Computed values

Calculations on ZrMo2O7 in Pc with r²SCAN+rVV10 yield a density of 5.58 g/cm³, an energy above competing phases of 34 meV/atom, a cohesive energy of 6.39 eV/atom and a states at Fermi level of 0.11 per eV per atom.